DFT (PBEsol) gives intermetallic Cd6LaSc (P4/mmm, no. 123) (+1.6% biaxial strain in the (001) plane) an average DOS within approximately ±0.2 eV of the Fermi level of 0.410 states/eV per atom, a strain energy per atom of 1.692 meV atom⁻¹ and a mean in-plane stress σ_∥ (positive = tensile) of 0.853 GPa.
DFT (PBEsol) gives CoCuO4 (cobalt copper oxide) (I41md, no. 109) (at 4 GPa) an average DOS within approximately ±0.4 eV of the Fermi level of 0.682 states/eV per atom, a degree of spin polarisation around E_F of -19.41 % and a max. atomic spin moment m_s of 0.889 Bohr magnetons.
DD-RSH-CAM predicts that ordered Mg0.5Cd0.25Hg0.25Te (I-4, no. 82) (+3% biaxial strain in the (001) plane, other dimensions held) has a calculated lowest direct band-gap energy E_dir of 1.756 eV.
SevenNet-l3i5 (machine-learned potential) predicts that Bi2TeO6 (Aea2, no. 41) (+0.75% biaxial strain in the (001) plane) has an atomic volume of 14.3 Å³/atom.
r2SCAN meta-GGA gives AuCoS2 (P2/c) an E_f of -0.40 eV per atom.
CHGNet 0.3.0 (machine-learned potential) gives intermetallic PtNi (Pmmn, no. 59) (-2% uniaxial strain along [001]) a strain energy per atom of 1.936 meV atom⁻¹ and a uniaxial stress (+ tensile, − compressive) of -2.287 GPa.
vdW-DF-C09 predicts that Mg2Hg2ZnTe5 (I-4m2) (-1% biaxial strain in the (001) plane) has a directionally averaged hole effective mass (harmonic mean) of 0.198 m_e.
DFT (PBEsol) gives WCr2PtC (P4/mmm) (-0.5% biaxial strain in the (001) plane) a calculated electronic band gap of 0.00 eV.
r2SCANh predicts that HgLi2SiSSe3 (Cm, no. 8) has an optical absorption threshold at 10 per micron of 2.962 eV, a reflectivity at 589 nm of 20.04 %, a refractive index n (λ = 589 nm) of 2.621, a 589 nm extinction coefficient of 0.000, a refractive index n (λ = 193 nm) of 2.392 and a 193 nm extinction coefficient of 1.315.
DFT (PBEsol) gives Be3Zn3Se4Te2 (P3m1) an effective mass of electrons of 0.15 m_e.
r2SCAN meta-GGA predicts that HfSrGe2O6 (F-43m, no. 216) (on the lattice of SrHfPb2O6) (remark: doubtful) has an effective mass of electrons of 0.44 m_e.
DFT (PBEsol) gives InHOSe (P21/m, no. 11) a Voigt–Reuss–Hill shear modulus of 13.76 GPa, an E_VRH of 37.39 GPa, a VRH Poisson's ratio of 0.358, a polycrystalline longitudinal sound velocity of 3.454 km s⁻¹ and a transverse elastic wave velocity in the polycrystal of 1.624 km s⁻¹.
HISS gives ordered Cd0.2Mg0.8Se0.6Te0.4 (Cm, no. 8) a calculated electronic band gap of 2.79 eV.
BEEF-vdW predicts that GaAlPAs (P3m1) (-1.5% biaxial strain in the (0001) plane) has a directionally averaged hole effective mass (harmonic mean) of 0.196 m_e, a strain energy per atom of 5.677 meV atom⁻¹ and a mean in-plane stress σ_∥ (positive = tensile) of -2.721 GPa.
BEEF-vdW gives intermetallic Pt3Cu7 (Cm, no. 8) a calculated electronic band gap of 0.00 eV.
DFT (PBEsol) gives vacancy-ordered double perovskite Rb2SeBr6 (-1.2% uniaxial strain along [111]) (remark: doubtful) a directionally averaged hole effective mass (harmonic mean) of 0.980 m_e.
PET-OMat-S (machine-learned potential) predicts that Al7P2As3Sb2 (Cm, no. 8) (remark: without LO-TO splitting) has an ω_max(Γ) of 415 cm^-1.
MS0 predicts that zinc cyanamide (R-3m, no. 166) (remark: doubtful: it includes the strain energy of another functional's geometry) has an E_f of 0.05 eV per atom.
DFT-LDA predicts that ordered Mg0.2Cd0.8S0.6Se0.4 (R3m, no. 160) (remark: doubtful: it includes the strain energy of another functional's geometry) has an E_f of -0.77 eV per atom.
PET-MAD-S 1.6 (machine-learned potential) predicts that Zr5Sb4 (zirconium antimonide) (P63/mcm, no. 193) has an atomic volume of 22.4 Å³/atom.
rev-vdW-DF2 gives H3PSe4 (Cm) an E_f of 0.08 eV per atom.
HSE06 hybrid DFT gives wurtzite ZnTe (P63mc) (-1.6% biaxial strain in the (10-10) plane) an effective mass of electrons of 0.15 m_e. Measurements on unstrained ZnTe (F-43m) find an electron mass of 0.12 m_e (weighted average over directions).
r2SCAN+rVV10 predicts that C5Cl8F4N2O (C2/c) (remark: without LO-TO splitting) has an ω_max(Γ) of 1093 cm^-1.
PBEsol+DMFT gives intermetallic IrRh2Co2Ni3 (Fmmm, no. 69) a max. long-lived d moment (PM state) of 0.937 Bohr magnetons, a largest instantaneous d-shell moment m_inst of 1.672 Bohr magnetons and a quasiparticle mass renormalization of 1.997.